According to MS1, the (11-20) surface of MgZn3S3Se [P3m1] (5.8 Å film) has an electron affinity χ of 3.09 eV.
At the r²SCAN level, In3BNP3 [No. 8] shows a m_e* of 0.12 m_0.
At the optB86b-vdW level, arsenic on the germanium site (9-fold site) in Sc3Pd2Ge4 [No. 12] (1 out of 12) shows a near-Fermi-level density of states (DOS, window half-width ≈ 0.4 eV) of 0.383 states/eV per atom.
According to SOGGA, zinc on the manganese site (6-fold site) in FeMn2S4 [No. 8] (1 out of 8) (remark: doubtful) has a near-Fermi-level density of states (DOS, window half-width ≈ 0.4 eV) of 0.671 states/eV per atom, a spin polarisation near the Fermi level of -3.63 %, a total spin magnetic moment of the cell of 3.427 μ_B and a largest local magnetic moment (spin contribution) of 3.454 μ_B.
According to DFT-LDA, a (001) film of BaRhIn2 (about 8 Å thick, with Al for the outermost In) has a near-Fermi-level density of states (DOS, window half-width ≈ 0.2 eV) of 0.414 states/eV per atom.
According to r²SCAN, a neutral titanium vacancy (site 3 of 4) in Ti6InBi [No. 38] (calculated in a cell of 32 atoms) has a mean radial shift ⟨Δr⟩ of the defect's first neighbours (negative if inward) of -0.012 Å and a largest displacement magnitude among host-lattice atoms of 0.125 Å.
According to MACE-MPA-0 (machine-learned potential), a neutral interstitial hydrogen atom in Sc4CSb2 [No. 139] (relative to the pure elements, supercell of 35 atoms) has a ΔE_f of 0.36 eV.
At the r²SCAN level, antimony on the niobium site in NbPt2 [No. 71] (1 out of 9) shows a ΔE_sub of 2.38 eV.
According to r²SCAN, a neutral Ga-on-Mg antisite in MgGa2SnO6 [P-3m1] (40-atom cell) has a mean radial shift ⟨Δr⟩ of the defect's first neighbours (negative if inward) of -0.073 Å and a largest displacement magnitude among host-lattice atoms of 0.078 Å.
According to r²SCAN, tantalum on the gadolinium site in Gd2BiO2 [No. 139] (10% Ta doping) has a near-Fermi-level density of states (DOS, window half-width ≈ 0.4 eV) of 0.227 states/eV per atom, a spin polarisation near the Fermi level of -2.08 %, a total spin magnetic moment of the cell of 62.84 μ_B and a largest local magnetic moment (spin contribution) of 6.752 μ_B.
According to r²SCAN+D3(BJ), ThIrAl (10-10) [No. 189] (slab thickness = 18.5 Å) has a γ_surf of 1.91 J m⁻².
According to r²SCAN, NbIr4Al5 [No. 123] has a lattice parameter a of 2.967 Å, a unit-cell parameter c of 15.96 Å, a density of 11.78 g/cm³, a mean distance to the closest neighbouring atom of 2.610 Å and a minimum distance between any two atoms of 2.583 Å.